Simulation summary

Within HSE06, orthorhombic B5O12Yb3 (Pmna, No. 53) is found to have a calculated least direct gap of 4.41 eV.